DFT results

amorphous SiO2 with 4.1 OH per nm², band of the umbrella of CH3 bonded to N (2 modes per cell) at the reacting site before the step O-H* + (O)2Hf(NEtMe)2* → (O)3Hf(NEtMe)* + HNEtMe (earlier: Hf(NEtMe)4 binds at O-H and loses NEtMe as HNEtMe, then the grafted group loses NEtMe as HNEtMe to another O-H), 1.5 nm² cell; r2SCAN+rVV10 (remark: such values missed their lab check in r2SCAN+rVV10; one small patch, and a learned potential made the glass); lowest harmonic frequency in the band 1437 cm-1; harmonic wavenumber of the highest mode in the band 1442 cm-1